Simulation summary

compound & theory & remark & effective workfunction Φ$_{eff}$ [eV] \\
\hline
largely disordered LaTi on amorphous ZrO2 with 7 O/nm² between them & r2SCAN & a learned potential made the glass; this method failed its lab check & 3.534 \\